Simulation summary

DFT-HSE06 predicts that ordered LiMgSb0.5As0.5 [P4mm] has a volume of 22.1 Å³/atom.